InGaZnO₄ (amorphous, low density, 5.24 g/cm³), H atom (of a hydroxyl; nearest O at 0.966 and 2.39 Å; its O has Zn at 1.96 Å (which has 4 O), In at 2.13 Å (5 O)) at interstitial H (charge +1; as a hydroxyl; nearest metals Zn at 2.5 Å, In at 2.7 Å, Ga at 3.2 Å, Ga at 3.4 Å and Zn at 3.5 Å) by LAK on r²SCAN geometries (remark: such values missed their lab check, which had only other elements; a learned potential made the glass) -> C_Q (e²qQ/h) of ²H 0.302 MHz, quadrupole asymmetry parameter η 0.03
amorphous indium-zinc oxide (1:2 In:Zn), H atom (neighbours Zn at 1.63 Å (which has 3 O), Zn at 1.84 Å (4 O); nearest O at 2.54 and 2.68 Å) at interstitial H (charge -1; as H on metal; nearest metals Zn at 1.6 Å, Zn at 1.8 Å, Zn at 2.3 Å, Zn at 3.1 Å and In at 3.3 Å) by HSE06 on r²SCAN geometries (remark: such values missed their lab check, which had only other elements; a learned potential made the glass; usually not the lowest form at this charge; includes a lasting rearrangement of the glass) -> C_Q (e²qQ/h) of ²H 0.054 MHz, quadrupole asymmetry parameter η 0.35
amorphous indium-zinc oxide (1:3 In:Zn), H atom (neighbours Zn at 1.67 Å (which has 3 O), Zn at 1.68 Å (3 O); nearest O at 2.88 and 3.03 Å) at an O vacancy holding one H (charge +1; as H on metal; the missing O was bonded to 1 In and 3 Zn; nearest metals Zn at 1.9 Å, Zn at 1.9 Å, Zn at 2.5 Å, In at 2.7 Å and In at 3.3 Å) by HSE06 on r²SCAN geometries (remark: such values missed their lab check, which had only other elements; a learned potential made the glass; the structure isn't a minimum in HSE06) -> C_Q (e²qQ/h) of ²H 0.054 MHz, quadrupole asymmetry parameter η 0.63
amorphous In-Ga-Zn oxide (In:Ga:Zn = 2:3:1), H atom (of a hydroxyl; nearest O at 0.977 and 2.00 Å; its O has In at 2.14 Å (which has 5 O), In at 2.31 Å (6 O), In at 2.38 Å (6 O)) at an O vacancy holding two H (charge +2; as one H on metal and a hydroxyl; the missing O was bonded to 2 In, 1 Ga and 1 Zn; nearest metals Ga at 1.8 Å, In at 2.2 Å, Zn at 2.5 Å, In at 2.5 Å and In at 3.6 Å) by HSE06 on r²SCAN geometries (remark: such values missed their lab check, which had only other elements; a learned potential made the glass) -> C_Q (e²qQ/h) of ²H 0.260 MHz, quadrupole asymmetry parameter η 0.07
amorphous In-Ga oxide (In:Ga = 1:2), H atom (neighbours In at 1.77 Å (which has 4 O), Ga at 1.94 Å (4 O); nearest O at 2.34 and 2.50 Å) at interstitial H (charge -1; as H on metal; nearest metals In at 1.8 Å, Ga at 1.9 Å, Ga at 3.2 Å, In at 3.3 Å and Ga at 3.7 Å) by r2SCAN (remark: such values missed their lab check, which had only other elements; a learned potential made the glass; usually not the lowest form at this charge) -> C_Q (e²qQ/h) of ²H 0.076 MHz, quadrupole asymmetry parameter η 0.07
amorphous Ga₂O₃ (a-Ga₂O₃), H atom (neighbours Ga at 1.56 Å (which has 3 O), Ga at 1.92 Å (4 O); nearest O at 2.20 and 2.56 Å) at an O vacancy holding two H (charge +2; as one H on metal and a hydroxyl; the missing O was bonded to 4 Ga; nearest metals Ga at 1.8 Å, Ga at 2.1 Å, Ga at 2.2 Å, Ga at 2.4 Å and Ga at 3.3 Å) by HSE06 on r²SCAN geometries (remark: such values missed their lab check, which had only other elements; a learned potential made the glass) -> C_Q (e²qQ/h) of ²H 0.084 MHz, quadrupole asymmetry parameter η 0.34
amorphous indium-gallium oxide (1:1 In:Ga), H atom (neighbours Ga at 1.76 Å (which has 4 O), In at 1.98 Å (4 O); nearest O at 2.47 and 2.53 Å) at interstitial H (charge -1; as H on metal; nearest metals Ga at 1.8 Å, In at 2.0 Å, In at 2.7 Å, In at 3.1 Å and In at 3.4 Å) by HSE06 on r²SCAN geometries (remark: such values missed their lab check, which had only other elements; a learned potential made the glass; usually not the lowest form at this charge; includes a lasting rearrangement of the glass) -> C_Q (e²qQ/h) of ²H 0.069 MHz, quadrupole asymmetry parameter η 0.04
a-InGaZnO (In:Ga:Zn = 1:3:6), H atom (neighbours Zn at 1.68 Å (which has 3 O), Ga at 1.90 Å (4 O), Zn at 2.22 Å (4 O); nearest O at 2.42 and 2.46 Å) at an O vacancy holding one H (charge -1; as H on metal; the missing O was bonded to 2 Ga and 2 Zn; nearest metals Ga at 1.3 Å, Zn at 1.8 Å, Zn at 2.0 Å, Zn at 3.1 Å and Ga at 3.6 Å) by HSE06 on r²SCAN geometries (remark: such values missed their lab check, which had only other elements; a learned potential made the glass; metals trap two of the electrons, and in HSE06 such forms are almost never as stable as charge +1; includes a lasting rearrangement of the glass) -> C_Q (e²qQ/h) of ²H 0.043 MHz, quadrupole asymmetry parameter η 0.32
a-InGaZnO (In:Ga:Zn = 2:1:1), H atom (neighbours In at 1.91 Å (which has 5 O), In at 2.14 Å (5 O), In at 2.41 Å (5 O); nearest O at 2.61 and 2.79 Å) at an O vacancy holding two H (charge 0; as two H on metals; the missing O was bonded to 3 In and 1 Zn; nearest metals In at 2.0 Å, In at 2.2 Å, In at 2.3 Å, Zn at 3.1 Å and Ga at 3.6 Å) by LAK on r²SCAN geometries (remark: such values missed their lab check, which had only other elements; a learned potential made the glass) -> C_Q (e²qQ/h) of ²H 0.027 MHz, quadrupole asymmetry parameter η 0.77
a-InGaZnO (In:Ga:Zn = 4:2:3), H atom (neighbours In at 1.77 Å (which has 4 O), In at 1.86 Å (4 O); nearest O at 2.50 and 2.83 Å; H at 2.21 Å) at an O vacancy holding two H (charge 0; as two H on metals; the missing O was bonded to 3 In; nearest metals In at 2.0 Å, In at 2.2 Å, In at 2.3 Å, Ga at 3.0 Å and Zn at 3.1 Å) by LAK on r²SCAN geometries (remark: such values missed their lab check, which had only other elements; a learned potential made the glass) -> C_Q (e²qQ/h) of ²H 0.097 MHz, quadrupole asymmetry parameter η 0.07
amorphous gallium-zinc oxide (5:1 Ga:Zn), H atom (neighbours Ga at 1.62 Å (which has 3 O), Ga at 1.67 Å (3 O); nearest O at 2.57 and 2.63 Å) at an O vacancy holding one H (charge +1; as H on metal; the missing O was bonded to 3 Ga; nearest metals Ga at 1.7 Å, Ga at 1.8 Å, Ga at 2.2 Å, Ga at 3.5 Å and Ga at 3.5 Å) by HSE06 on r²SCAN geometries (remark: such values missed their lab check, which had only other elements; a learned potential made the glass) -> C_Q (e²qQ/h) of ²H 0.109 MHz, quadrupole asymmetry parameter η 0.11
a-InGaZnO (In:Ga:Zn = 1:3:2), H atom (of a hydroxyl; nearest O at 0.975 and 2.14 Å; its O has Ga at 1.90 Å (which has 4 O), Zn at 2.00 Å (4 O)) at an O vacancy holding two H (charge +2; as one H on metal and a hydroxyl; the missing O was bonded to 2 Ga and 1 Zn; nearest metals Ga at 1.9 Å, Ga at 2.0 Å, Zn at 2.9 Å, Ga at 3.3 Å and Ga at 3.3 Å) by HSE06 on r²SCAN geometries (remark: such values missed their lab check, which had only other elements; a learned potential made the glass) -> C_Q (e²qQ/h) of ²H 0.268 MHz, quadrupole asymmetry parameter η 0.07
amorphous Ga-Zn oxide (Ga:Zn = 1:5), H atom (neighbours Zn at 1.66 Å (which has 3 O), Zn at 1.78 Å (3 O), Zn at 2.01 Å (2 O); nearest O at 2.77 and 2.79 Å) at an O vacancy holding one H (charge -1; as H on metal; the missing O was bonded to 1 Ga and 3 Zn; nearest metals Zn at 1.4 Å, Zn at 1.9 Å, Zn at 2.0 Å, Ga at 2.3 Å and Zn at 3.3 Å) by LAK on r²SCAN geometries (remark: such values missed their lab check, which had only other elements; a learned potential made the glass; it may ionize in a larger cell; metals trap two of the electrons, and in HSE06 such forms are almost never as stable as charge +1) -> C_Q (e²qQ/h) of ²H 0.055 MHz, quadrupole asymmetry parameter η 0.52
a-InGaZnO (In:Ga:Zn = 1:4:1), H atom (neighbours Ga at 1.62 Å (which has 3 O), Ga at 2.15 Å (2 O); nearest O at 2.58 and 2.76 Å) at an O vacancy holding one H (charge -1; as H on metal; the missing O was bonded to 3 Ga; nearest metals Ga at 1.8 Å, Ga at 2.2 Å, Ga at 2.4 Å, Ga at 2.8 Å and Zn at 3.2 Å) by HSE06 on r²SCAN geometries (remark: such values missed their lab check, which had only other elements; a learned potential made the glass; it may ionize in a larger cell; metals trap two of the electrons, and in HSE06 such forms are almost never as stable as charge +1) -> C_Q (e²qQ/h) of ²H 0.060 MHz, quadrupole asymmetry parameter η 0.28
amorphous Ga-Zn oxide (Ga:Zn = 1:2), H atom (neighbours Zn at 1.69 Å (which has 3 O), Zn at 1.72 Å (4 O); nearest O at 2.54 and 2.59 Å) at interstitial H (charge -1; as H on metal; nearest metals Zn at 1.7 Å, Zn at 1.7 Å, Zn at 2.6 Å, Ga at 2.6 Å and Zn at 3.4 Å) by r2SCAN (remark: such values missed their lab check, which had only other elements; a learned potential made the glass; usually not the lowest form at this charge) -> C_Q (e²qQ/h) of ²H -0.040 MHz, quadrupole asymmetry parameter η 0.65
amorphous In-Ga-Zn oxide (In:Ga:Zn = 3:2:1), H atom (neighbours In at 1.73 Å (which has 4 O), In at 2.40 Å (6 O); nearest O at 2.47 and 2.50 Å) at an O vacancy holding two H (charge 0; as two H on metals; the missing O was bonded to 2 In and 1 Zn; nearest metals In at 2.0 Å, Zn at 2.3 Å, In at 2.4 Å, Ga at 2.8 Å and Ga at 3.4 Å) by LAK on r²SCAN geometries (remark: such values missed their lab check, which had only other elements; a learned potential made the glass) -> C_Q (e²qQ/h) of ²H 0.060 MHz, quadrupole asymmetry parameter η 0.08